Simulation summary

At the PBE level, the (010) surface of Pd2Ga [Pnma] (4.1 Å film) shows a surface energy σ of 1.34 J m⁻².

At the PBEsol level, the (100) surface of MgSiO3 [C2/m] (20.7 Å thin film) shows a surface energy σ of 1.13 J m⁻².

At the PET-OMat-S (machine-learned potential) level, the (100) surface of C49 TiSi2 (3.5 Å thin film) shows a surface energy σ of 1.96 J m⁻².

According to PBE, the (100) surface of TiSiO4 [Cmmm] (12.6 Å thin film) has a surface energy σ of 0.55 J m⁻².

At the PBEsol level, the (010) surface of AlGa3As3Sb [Cm] (4.1 Å thin film) shows a surface energy σ of 0.54 J m⁻².

According to LDA (VWN), the (010) surface of InI [Cmcm] (6.2 Å thin film) (remark: doubtful: it includes the strain energy of another functional's geometry) has a surface energy σ of 0.17 J m⁻².

At the PBEsol level, the (110) surface of AgZn2Sr [P4/mmm] (9.7 Å thin film) shows a surface energy σ of 0.41 J m⁻².

According to PBE, the (110) surface of zinc blende ZnSe [F-43m] (8.0 Å thin film) has a surface energy σ of 0.31 J m⁻². In experiments on it, the surface energy is 0.6 J/m² ((110) face, fracture energy, fracture experiments).

According to PET-OMat-S (machine-learned potential), the (001) surface of Ti2Sb [I4/mmm] (14.8 Å thin film) has a surface energy σ of 0.79 J m⁻².

According to r2SCAN, the (110) surface of W6C5 [C2/m] (8.7 Å thin film) has a surface energy σ of 2.20 J m⁻².

According to PBE, the (0001) surface of CuAl2 [P-3m1] (18.7 Å thin film) has a surface energy σ of 1.16 J m⁻².

According to PBEsol, the (11-20) surface of InScN2 [P3m1] (5.3 Å thin film) has a surface energy σ of 1.59 J m⁻².

At the PET-MAD-S 1.6 (machine-learned potential) level, the (001) surface of BaSiN2 [Cmce] (11.5 Å thin film) shows a surface energy σ of 1.45 J m⁻².

At the r2SCAN level, the (100) surface of In2CuAgS4 [I-4] (5.6 Å thin film) (remark: doubtful: it includes the strain energy of another functional's geometry) shows a surface energy σ of 0.85 J m⁻².

According to PBE, the (11-20) surface of CSi3 [R3m] (6.8 Å thin film) (remark: doubtful: it includes the strain energy of another functional's geometry) has a surface energy σ of 0.90 J m⁻².

According to PBEsol, the (001) surface of Al4SiO8 [C2/m] (7.4 Å thin film) has a surface energy σ of 1.69 J m⁻².

According to PBEsol, the (001) surface of PdNiGe [P4/nmm] (6.3 Å film) (remark: doubtful: it includes the strain energy of another functional's geometry) has a surface energy σ of 1.26 J m⁻².

At the vdW-DF-cx level, the (100) surface of tetragonal HfO2 (8.9 Å thin film) (remark: doubtful: it includes the strain energy of another functional's geometry) shows a surface energy σ of 1.90 J m⁻².

At the PBE level, the (001) surface of RuO2 [P42/mnm] (9.3 Å thin film) (remark: doubtful: it includes the strain energy of another functional's geometry) shows a surface energy σ of 1.77 J m⁻².

At the r2SCAN+D3(BJ)-ATM level, the (11-20) surface of PtKCsCl3Br3 [R3m] (11.2 Å thin film) (remark: doubtful: it includes the strain energy of another functional's geometry) shows a surface energy σ of 0.16 J m⁻².

At the PBEsol level, the (11-20) surface of TaHf [R-3m] (6.1 Å thin film) shows a surface energy σ of 2.04 J m⁻².

At the LDA level, the (010) surface of Mo3Al [Immm] (4.4 Å film) (remark: doubtful: it includes the strain energy of another functional's geometry) shows a surface energy σ of 2.68 J m⁻².

According to r2SCAN, the (0001) surface of hcp Ru (4.3 Å thin film) (remark: doubtful: it includes the strain energy of another functional's geometry) has a surface energy σ of 2.70 J m⁻².

At the r2SCAN+SOC level, the (110) surface of MoW6 [C2/m] (13.0 Å thin film) (remark: doubtful: it includes the strain energy of another functional's geometry) shows a surface energy σ of 3.75 J m⁻².

According to SevenNet-l3i5 (machine-learned potential), the (11-20) surface of Cd5S2SeTe2 [R3m] (8.7 Å thin film) has a surface energy σ of 0.19 J m⁻².

According to PBE, the (0001) surface of GeS2 [P3221] (9.2 Å thin film) has a surface energy σ of 0.41 J m⁻².

According to PBEsol, the (010) surface of Al2Ga3As2Sb3 [Cm] (4.2 Å thin film) has a surface energy σ of 0.53 J m⁻².

According to MACE-MPA-0 (machine-learned potential), the (010) surface of IrRhO4 [Cmmm] (9.5 Å thin film) has a surface energy σ of 0.79 J m⁻².

According to SevenNet-l3i5 (machine-learned potential), the (110) surface of CaLi2Si [P4/mmm] (7.5 Å thin film) has a surface energy σ of 0.33 J m⁻².

According to PET-OMAD-S (machine-learned potential), the (10-10) surface of Be2Mn [P63/mmc] (10.7 Å film) has a surface energy σ of 3.34 J m⁻².

According to WC, the (11-20) surface of SnCdTe2 [R-3m] (8.7 Å film) (remark: doubtful: it includes the strain energy of another functional's geometry) has a surface energy σ of 0.39 J m⁻².

According to PBE, the (010) surface of MoW2N3 [Cm] (5.7 Å thin film) has a surface energy σ of 1.73 J m⁻².